Calculated properties

(110)-oriented UCu4Ag surface (F-43m, #216), top layer a half layer of Cu, then UCu2Ag by r2SCAN → moment within spheres of topmost atoms (U) 2.58 μB
(111)-oriented A15 trichromium silicide surface, top layer a half layer of Cr, then Si by r2SCAN → moment within spheres of topmost atoms (Cr) 3.22 μB